With r2SCAN, we obtain for hydrogen at a Σ7 (321)[-111] symmetrical tilt grain boundary in face-centered cubic rhodium (1.23 solute atoms per nm²) (remark: this method missed its lab check) a solute segregation energy from its most stable site in bulk Rh to the most favourable segregation site (negative for exothermic segregation) of -0.27 eV.